## tetragonal Ag2GaBO4 (space group I-4), -0.75% (001) biaxial strain
N12-SX results
calculated electronic band gap: 2.0 eV